Within r2SCAN, harmonic, Y10TiB16O3 (space group P-3m1) is found to have a lowest optical phonon at Γ (negative if imaginary) by r2SCAN of 45 cm⁻¹, a highest phonon at Γ without the LO shift by r2SCAN of 702 cm⁻¹, a lowest phonon among the waves that double the cell (negative if imaginary) by r2SCAN of 23 cm⁻¹, a most imaginary phonon (negative, or 0 if there is none) by r2SCAN of 0 cm⁻¹, a top of the phonon spectrum by r2SCAN of 702 cm⁻¹ and a mean phonon frequency by r2SCAN of 387 cm⁻¹.
Within DFT-r2SCAN, the (10-11) surface of B6Se (space group R-3m) is found to have a work function of 5.45 eV.